Simulation summary

scandium cobalt ruthenium germanide ScCoRuGe in F-43m, cubic by r²SCAN -> L* 74, a* (CIELAB colour) 5, color parameter b* -4, chroma (C*_ab) 7